Calculated properties

InGaZnO4 in the amorphous state, O atom (neighbours Ga at 1.95 Å (which has 4 O), Zn at 2.11 Å (4 O), Zn at 2.17 Å (5 O), In at 2.20 Å (5 O); 2.24 Å from the defect) at an O vacancy (charge +2; the missing O was bonded to 1 In, 1 Ga and 2 Zn; nearest metals Zn at 1.9 Å, Ga at 2.4 Å, Zn at 2.5 Å, In at 2.6 Å and Ga at 3.4 Å), broadening of 1 eV, energy axis shifted so the ZnO peak matches experiment | r2SCAN with half a core hole (remark: not checked against measurements; a learned potential made the glass; includes a lasting rearrangement of the glass) | peak cross-section of the O K-edge absorption (1st of 2 peaks) 1.69 Mb | peak cross-section of the O K-edge absorption (2nd of 2 peaks) 0.45 Mb